Crystal, Case, Functional, Remark, Mean position of the second-lowest minority-spin-channel Nb-d state in the conduction band with respect to the valence-band top [eV], E_bottom of the second-lowest minority-spin Nb d level in the CB measured from the VBM [eV], "Second-lowest minority-spin Nb-d level in the conduction band, top edge vs. VBM [eV]", Filling fraction of the second-lowest Nb d level in the conduction band for the minority spin [%], Nb share of the second-lowest minority-spin Nb d level in the conduction band [%]
α-Ga2O3 (R-3c) with Nb on 6.25% of the Ga sites (2.6×10²¹ cm⁻³), "periodic array of neutral dopants, at the undoped r2SCAN lattice, no spin-orbit coupling", HSE06 on r2SCAN geometries, not checked against measurements, 7.72, 7.51, 8.02, 0.0, 59